DFT results

Task: estimate the PBE result for Fe1 Na1 Nb2 O6 (space group P4/mmm).
Answer: net magnetization 0.32 μB per atom

Q: What does PET-MAD-S 1.6 (machine-learned potential) give for Al1 In1 N4 Sc1 Y1 (space group Cm) (uniaxial strain ∥ [001]: +2.4%)?
A: The volume is 12.2 A^3/atom.

Q: What does HSE06 give for an ultrathin sheet of Hf1 S6 Sn1 Zr1 (ε$_{biax}$ = -1.2% in plane)?
A: The IP is 7.16 eV.

Task: estimate the MACE-MPA-0 (machine-learned potential) result for Br1 Cd1 Hg1 P1 (space group Pmm2) (uniaxial ε_[010] = +1.5%, ε$_⊥$ = 0).
Answer: energy difference ΔE with respect to the unstrained lattice 1.745 meV atom⁻¹ and uniaxial stress (+ tensile, − compressive) 1.208 GPa

Task: estimate the r²SCAN+D3(BJ) result for Bi2 Sb2 Se1 Te5 (space group Cm) (remark: doubtful: the gap is so narrow that the bands may be inverted).
Answer: conduction-band effective mass 0.24 m_e

Task: estimate the PBE result for Co3 N1 V1 (space group Pm-3m) ((001) plane strained biaxially by +0.5%).
Answer: crystallographic density D$_x$ 7.562 g/cm^3, mean NN distance 2.032 angstrom, shortest bond length from N to its first coordination sphere 1.869 angstrom, distance from N to its farthest first-shell neighbor 1.884 angstrom and (001) out-of-plane strain -0.319 %

Q: What does PBE give for TiSi (titanium monosilicide) (space group Cmcm)?
A: The N(E) within ~0.4 eV of E$_F$ is 0.588 states/eV per atom.

Task: estimate the PBEsol result for Cd1 Hg1 S1 Se1 (space group R3m) (uniaxial strain ∥ [0001]: +2.4%).
Answer: average transverse strain -0.740 %